First-principles data

Compound  Symmetry  Functional  Result
ordered TiBr$_{2.5}$Cl$_{0.5}$  Amm2  DFT (LDA)  near-Fermi-level density of states (DOS, window half-width ≈ 0.2 eV) 0.700 states/eV per atom
ordered BaZr$_{0.5}$Ti$_{0.5}$O$_3$  P4/mmm  G0W0+BSE  E$_b$ (lowest direct exciton) 0.466 eV; energy of the first bright exciton 3.142 eV; power reflection coefficient at 589 nm 16.33 %; real part of the complex refractive index at 589 nm 2.356